Compound	Symmetry	Case	Method	Ar LVM energy (lowest of 3 modes, fixed host) [meV]	Intermediate ħω of the three localized Ar modes in a rigid host lattice [meV]	Vibrational quantum hν of Ar in a rigid host (stiffest of three modes) [meV]
orthorhombic TiSi₂	Cmcm	Ar trapped at a vacancy of Ti, Ar coordination: 10 Si + 2 Ti	DFT (r2SCAN)	35	35	37